Computed values

When neutral interstitial O (O(i)) in HgZnS2 (R3m) (relative to the pure elements, supercell of 28 atoms) is calculated with GGA-PBEsol, the formation energy is -0.34 eV.
When a neutral C vacancy (V(C)) (next to 3 Si and 1 Sn) in GeSi3C3Sn (P3m1) (relative to the pure elements, supercell of 32 atoms) is calculated with r2SCAN meta-GGA (remark: doubtful: it includes the strain energy of another functional's geometry), the formation energy is 1.66 eV.
We ran r2SCAN meta-GGA on a neutral Sc vacancy (V(Sc)) in ScZnInO4 (R3m) (relative to the pure elements, supercell of 28 atoms) (remark: doubtful: it includes the strain energy of another functional's geometry) and found that its formation energy is 12.87 eV.
We ran GGA-PBE on a neutral Hf vacancy (V(Hf)) in Hf2CO (R-3m) (relative to the pure elements, supercell of 28 atoms) (remark: doubtful: it includes the strain energy of another functional's geometry) and found that its formation energy is 1.87 eV.
We ran MACE-MPA-0 (machine-learned potential) on a neutral N vacancy (next to 6 Nb) in HfNb3N4 (P-6m2) (32-atom cell, from the pure elements) and found that its formation energy is 1.92 eV.
When a neutral Ge vacancy (site 1 of 2) in Ge (P43212) (24-atom cell, from the pure elements) is calculated with PET-OMat-S (machine-learned potential), the formation energy is 1.77 eV.
We ran PET-OMat-S (machine-learned potential) on a neutral Zr vacancy (site 1 of 3) in Hf2Zr3VN6 (C2) (36-atom cell, from the pure elements) and found that its formation energy is 2.49 eV.
When a neutral Ni vacancy (V(Ni)) (14-fold site) in Th2Ni17 (P63/mmc) (38-site supercell, μ_Th at the Th-rich limit) is calculated with r2SCAN meta-GGA, the formation energy is 0.96 eV.
When a neutral Pd vacancy (V(Pd)) in PtPdSi (I-4m2) (relative to the pure elements, supercell of 24 atoms) is calculated with r2SCAN meta-GGA, the formation energy is 1.56 eV.
When a neutral Ag vacancy (V(Ag)) (site 2 of 3) in Ag3Cu5O4 (P2/m) (relative to the pure elements, supercell of 24 atoms) is calculated with GGA-PBE, the formation energy is 0.48 eV.
When a neutral Si vacancy (V(Si)) (site 7 of 8) in HfZr2TiSi8 (Cm) (relative to the pure elements, supercell of 36 atoms) is calculated with GGA-PBEsol, the formation energy is 1.66 eV.
When neutral antisite Mg on the Ta sublattice (Mg(Ta)) (site 1 of 2) in MgHfTa2O8 (C2) (relative to the pure elements, supercell of 24 atoms) is calculated with GGA-PBE, the formation energy is 8.11 eV.
We ran MACE-MPA-0+D3(BJ) (machine-learned potential) on neutral antisite Cl on the P sublattice (Cl(P)) in Cd2PCl (R3m) (relative to the pure elements, supercell of 28 atoms) and found that its formation energy is -2.21 eV.
When a neutral Si vacancy (V(Si)) in willemite-II trisilicon tetranitride (28-site supercell, μ_N at the N-rich limit) is calculated with GGA-PBE (remark: doubtful: it includes the strain energy of another functional's geometry), the formation energy is 8.03 eV.
When neutral antisite Cd on the Sc sublattice (Cd(Sc)) in ScCdAlO4 (R3m) (relative to the pure elements, supercell of 28 atoms) is calculated with DFT-LDA (remark: doubtful: it includes the strain energy of another functional's geometry), the formation energy is 8.15 eV.
When a neutral Se-on-S antisite in Al4TeSe2S (P3m1) (32-atom cell, from the pure elements) is calculated with DFT-LDA (remark: doubtful: it includes the strain energy of another functional's geometry), the formation energy is 0.50 eV.